DFT results

Within r²SCAN+rVV10, R-3 CaSnO₃(0001) covered by P6₃/mmc Re(0001) is found to have a shortest distance across of 2.47 Å and an interface dipole of 4.71 eV.

Ibam SiSe₂(010) covered by P6₂22 NbGe₂(0001) was studied in r²SCAN+rVV10, where its shortest distance across equals 2.62 Å and its interface dipole equals -0.0916 eV.

P-3m1 Nd₂O₂Se(01-11) covered by Fm-3m Ag(100), coincidence cell 2 was studied in r²SCAN+rVV10, where its shortest distance across equals 2.42 Å and its interface dipole equals 0.996 eV.

Within r²SCAN+rVV10, Pm-3m Ca₃SnO(110) covered by Pm-3m FeCo(110) is found to have a shortest distance across of 2.52 Å and an interface dipole of 2.78 eV.

Within r²SCAN+rVV10, R-3m Ge₄As₂Te₇(0001) covered by Pm-3m HoRh(111) is found to have a shortest distance across of 2.64 Å and an interface dipole of -1.96 eV.

P-3m1 CaO₂H₂(0001) covered by Pm-3m YZn(110) was studied in r²SCAN+rVV10, where its shortest distance across equals 1.74 Å and its interface dipole equals 3.19 eV.

Pbcn CaB₂O₄(101) covered by Fm-3m LaBi(100) was studied in r²SCAN+rVV10, where its shortest distance across equals 2.38 Å and its interface dipole equals 0.271 eV.

Within r²SCAN+rVV10, P-3m1 CaMg₂As₂(0001) covered by Fm-3m Ag(111), coincidence cell 2 is found to have a shortest distance across of 2.70 Å and an interface dipole of 1.35 eV.

Within r²SCAN+rVV10, F-43m CdSe(110) covered by P2₁/m TaSe₃(10-1), coincidence cell 2 is found to have a shortest distance across of 3.30 Å and an interface dipole of -0.105 eV.

Within r²SCAN+rVV10, P63/mmc Pr(0001) on F-43m BAs(110) is found to have a shortest distance across of 2.52 Å and an interface dipole of -1.82 eV.

Pca2₁ ZrO₂(110) covered by Cmcm NiB(010) was studied in r²SCAN+rVV10, where its shortest distance across equals 1.94 Å and its interface dipole equals 1.35 eV.

Within r²SCAN+rVV10, Fm-3m LiF(100) covered by P6₃/mmc Nb₂AlC(0001), coincidence cell 2 is found to have a shortest distance across of 2.50 Å and an interface dipole of 2.85 eV.